Calculated properties

wurtzite GaN in P63mc, vacancy of Ga next to interstitial H, charge +1, spin 3/2, about Cs symmetry, nucleus: Ga with 4 N at 1.93 to 1.95 Å, 1.94 Å from the atom with the most spin, mean of 2 alike by r2SCAN on HSE06 geometries (remark: a state with opposed spins is lower; the ground state is unsure) -> ⁶⁹Ga quadrupole coupling constant 12.2 MHz, atomic spin population (Voronoi partitioning) -0.006 electrons
InGaZnO4 in P2/m, Re on Ga's site, Ga and Zn ordered in rows, charge +3, spin 1/2, about Cs symmetry, nucleus: Ga with 4 O at 1.84 to 1.93 Å, 3.29 Å from the atom with the most spin by HSE06 -> ⁶⁹Ga quadrupole coupling constant 16.1 MHz, asymmetry parameter η 0.51, atomic spin population (Voronoi partitioning) 0.008 electrons, s-orbital spin population in the atom's PAW sphere 0.003 electrons, p contribution to the site's PAW-sphere spin magnetisation 0.004 electrons, d contribution to the site's PAW-sphere spin magnetisation 0.001 electrons
monoclinic Ga2O3, W_{Ga}, charge +2, spin 1/2, on the Ga site with 6 O at a mean 2.00 Å, about Cs symmetry, nucleus: Ga with 4 O at 1.82 to 1.89 Å, 3.38 Å from the atom with the most spin, mean of 2 alike by PBEsol on HSE06 geometries -> ⁶⁹Ga quadrupole coupling constant 24.3 MHz, atomic spin population (Voronoi partitioning) 0.008 electrons